r2SCAN run on vacancy-compensated Sr-doped Pca2₁ ZrO2, Sr on 3.12% of cation sites and vacancies on 1.56% of O sites, (111) epitaxial film, -3% biaxial strain, alloy modeled by one Zr31SrO63 SQS (remark: not checked against measurements) finished: tr(ε^S)/3 (static, relative) = 25.3, static dielectric constant perpendicular to the film plane at constant strain = 27.7, tr(ε_∞)/3 = 4.99, ε_aa(0) at fixed strain, a being the long axis = 20.7, constant-strain static dielectric constant, b-axis component = 24.9, κ along the polar axis c (static, fixed strain) = 30.4
LDA run on anatase TiO2, (101) film at +3% biaxial strain, space group C2/m, the ideal anatase cell's axes, single domain at 0 K and fixed strain (remark: the same calculation in r2SCAN+rVV10 missed its lab check) finished: average total (electronic + ionic) dielectric constant = 62.9, zero-frequency dielectric constant for E ⊥ film plane = 39.9, zero-frequency relative permittivity along a = 44.1, b-axis static k value = 117, static ε_r along c = 28.1
PBEsol run on t-HfO2:Al (P42/nmc) with 6.25% Al on the cation sublattice and 1.56% charge-compensating V_O on the O sublattice, film constrained in plane to the (111) net of the polar phase, biaxially strained by +1%, own lowest-energy orientation, alloy modeled by one Hf30Al2O63 SQS (remark: the same calculation in r2SCAN+rVV10 missed its lab check; the tetragonal cell is distorted, and is tetragonal only on average) finished: tr(ε^S)/3 (static, relative) = 34.2, strain-clamped static relative permittivity normal to the film, c axis at about 55° to the normal = 32.6, lowest principal static dielectric constant at constant strain = 21.8, intermediate principal component of the static permittivity tensor (clamped) = 37.3, largest eigenvalue of the static dielectric tensor at fixed strain = 43.5
r2SCAN run on polar orthorhombic (Pca21) ZrO2 with Al on 6.25% of the cation sites, Si on 3.12% of the cation sites and compensating vacancies on 1.56% of the O sites, stress-free, one quasi-random Zr29Al2SiO63 cell (remark: the polar phase is strongly distorted) finished: tr(ε^S)/3 (static, relative) = 30.8, ε_aa(0) at fixed strain, a being the long axis = 20.6, constant-strain static dielectric constant, b-axis component = 31.1, κ along the polar axis c (static, fixed strain) = 40.8
LDA run on vacancy-compensated Er-doped Pca2₁ Hf0.5Zr0.5O2, Er on 6.25% of cation sites and vacancies on 1.56% of O sites, (001) epitaxial film, +2% biaxial strain, alloy modeled by one Hf15Zr15Er2O63 SQS (remark: not checked against measurements) finished: tr(ε^S)/3 (static, relative) = 24.6, static dielectric constant perpendicular to the film plane at constant strain = 25.1, tr(ε_∞)/3 = 5.25, ε_aa(0) at fixed strain, a being the long axis = 21.3, constant-strain static dielectric constant, b-axis component = 27.3, κ along the polar axis c (static, fixed strain) = 25.1
LDA run on O-deficient, Er-doped monoclinic HfO2 (P21/c), 18.8% of cation sites holding Er and 4.69% of O sites empty for charge neutrality, zero stress, one Hf26Er6O61 special quasirandom structure (SQS) finished: tr(ε^S)/3 (static, relative) = 16.7, lowest principal static dielectric constant at constant strain = 14.8, intermediate principal component of the static permittivity tensor (clamped) = 17.0, largest eigenvalue of the static dielectric tensor at fixed strain = 18.1
r2SCAN run on Hf0.5Zr0.5O2 in the tetragonal P42/nmc phase, film constrained in plane to the (111) net of the polar phase, biaxially strained by -1%, own lowest-energy orientation, alloy modeled by one Hf16Zr16O64 SQS (remark: the same calculation in r2SCAN+rVV10 missed its lab check; functionals disagree widely) finished: tr(ε^S)/3 (static, relative) = 118.4, strain-clamped static relative permittivity normal to the film, c axis at about 55° to the normal = 200.3, lowest principal static dielectric constant at constant strain = 17.4, intermediate principal component of the static permittivity tensor (clamped) = 58.8, largest eigenvalue of the static dielectric tensor at fixed strain = 278.9
HSE06 run on O-deficient, In-doped monoclinic Hf0.5Zr0.5O2 (P21/c), 12.5% of cation sites holding In and 3.12% of O sites empty for charge neutrality, zero stress, one Hf14Zr14In4O62 special quasirandom structure (SQS) finished: tr(ε^S)/3 (static, relative) = 17.5, lowest principal static dielectric constant at constant strain = 15.1, intermediate principal component of the static permittivity tensor (clamped) = 17.8, largest eigenvalue of the static dielectric tensor at fixed strain = 19.4
r²SCAN+rVV10 with PBEsol's Born charges and ε∞ run on rutile-phase TiO2 containing 2 Dy in place of Ti and 1 vacant O site per 8 formula units, most stable arrangement identified, unstressed, Imm2 (No. 44), ideal rutile frame with a ≤ b, mechanically clamped monodomain at 0 K (remark: this method missed its lab check; undoped rutile TiO2 comes out much too soft) finished: average total (electronic + ionic) dielectric constant = 35.2, zero-frequency relative permittivity along a = 30.3, b-axis static k value = 30.3, static ε_r along c = 45.2
LDA run on vacancy-compensated Ca-doped Pca2₁ HfO2, Ca on 6.25% of cation sites and vacancies on 3.12% of O sites, (111) epitaxial film, 0% biaxial strain, alloy modeled by one Hf30Ca2O62 SQS (remark: not checked against measurements) finished: tr(ε^S)/3 (static, relative) = 20.9, static dielectric constant perpendicular to the film plane at constant strain = 21.4, tr(ε_∞)/3 = 5.02, ε_aa(0) at fixed strain, a being the long axis = 18.8, constant-strain static dielectric constant, b-axis component = 22.0, κ along the polar axis c (static, fixed strain) = 21.8
r2SCAN run on 3.12 cat.% Y + 3.12 cat.% Sc co-doped tetragonal HfO2 (P42/nmc) with compensating O vacancies on 1.56% of O sites, zero stress, one Hf30YScO63 special quasirandom structure (SQS) (remark: the same calculation in r2SCAN+rVV10 missed its lab check; the tetragonal cell is distorted, and is tetragonal only on average) finished: tr(ε^S)/3 (static, relative) = 37.1, lowest principal static dielectric constant at constant strain = 19.3, intermediate principal component of the static permittivity tensor (clamped) = 36.9, largest eigenvalue of the static dielectric tensor at fixed strain = 55.2
LDA run on vacancy-compensated Ba-doped Pca2₁ HfO2, Ba on 3.12% of cation sites and vacancies on 1.56% of O sites, (111) epitaxial film, +3% biaxial strain, alloy modeled by one Hf31BaO63 SQS (remark: not checked against measurements) finished: tr(ε^S)/3 (static, relative) = 25.3, static dielectric constant perpendicular to the film plane at constant strain = 22.8, tr(ε_∞)/3 = 5.11, ε_aa(0) at fixed strain, a being the long axis = 21.7, constant-strain static dielectric constant, b-axis component = 27.1, κ along the polar axis c (static, fixed strain) = 27.0
PBEsol run on anatase TiO2 supercell of 8 formula units with 2 Ti replaced by Sc and 2 Li added interstitially, minimum-energy configuration among those examined, no residual stress, sp. gr. P-1, anatase parent-cell axes (a ≤ b), monodomain at constant strain and 0 K (remark: the same calculation in r2SCAN+rVV10 missed its lab check; functionals give different space groups) finished: average total (electronic + ionic) dielectric constant = 50.0, zero-frequency relative permittivity along a = 45.9, b-axis static k value = 81.2, static ε_r along c = 22.8
r²SCAN+rVV10 run on polar orthorhombic (space group No. 29) HfO2 with Ce on 12.5% of cation sites, the dopants arranged to fill adjacent cation planes normal to c in turn, fully relaxed Hf28Ce4O64 supercell finished: tr(ε^S)/3 (static, relative) = 23.7, ε_aa(0) at fixed strain, a being the long axis = 21.0, constant-strain static dielectric constant, b-axis component = 24.9, κ along the polar axis c (static, fixed strain) = 25.2
LDA run on rutile-phase TiO2 containing 2 Sc in place of Ti and 1 vacant O site per 8 formula units, 0% biaxially strained (110) film, most stable arrangement identified, orthorhombic Imm2, axes as in ideal rutile, taking a ≤ b, single-domain state at constant strain and 0 K (remark: the same calculation in r2SCAN+rVV10 missed its lab check; for one orientation of the dopants; undoped rutile TiO2 comes out much too soft) finished: average total (electronic + ionic) dielectric constant = 37.6, zero-frequency dielectric constant for E ⊥ film plane = 20.9, zero-frequency relative permittivity along a = 36.9, b-axis static k value = 36.9, static ε_r along c = 39.0
r²SCAN+rVV10 with PBEsol's Born charges and ε∞ run on BaSnO3 in its perovskite form, (110) film at -2% biaxial strain, space group Cmmm, pseudocubic axes a ≤ b, single domain at 0 K and fixed strain (remark: not checked against measurements; functionals give different space groups) finished: average total (electronic + ionic) dielectric constant = 17.1, zero-frequency dielectric constant for E ⊥ film plane = 18.9, zero-frequency relative permittivity along a = 17.8, b-axis static k value = 17.9, static ε_r along c = 15.6